Simulation summary

Q: What does r²SCAN give for Cu GB diffusion in fcc Rh (along the Σ7 (321)[1̄11] symmetric tilt GB) (remark: this method missed its lab check)?
A: The migration barrier of the Cu_Rh–V_Rh complex in the [1̄11] direction is 0.89 eV, the migration barrier of the Cu_Rh–V_Rh complex in the [14̄5] direction is 0.91 eV and the Cu interstitial(cy) migration barrier along [1̄11] is 1.69 eV.